First-principles data

* CsRbPtCl$_6$ [F$\bar{4}$3m]: RPBE hole mass (harmonic mean over directions) 3.709 m_e, shear modulus (Hill average) 5.97 GPa, Young's modulus (Hill average) 15.44 GPa, highest zone-centre vibration of the computed cell 306.8 cm⁻¹, Poisson's ratio (Hill average) 0.293, longitudinal speed of sound in a polycrystal 2.381 km/s
* disilicon carbide (Si$_2$C) [Imm2]: DFT (PBEsol) density of states within about 0.2 eV of the Fermi level 0.138 states/eV per atom
* Si3GeSn2 [P3m1], neutral Sn-on-Ge antisite, 24-atom cell: DFT-LDA density of states within about 0.4 eV of the Fermi level 0.098 states/eV per atom
* Co$_2$Ag$_2$Si$_3$Ge [Pm]: DFT (PBE) density of states within about 0.4 eV of the Fermi level 0.400 states/eV per atom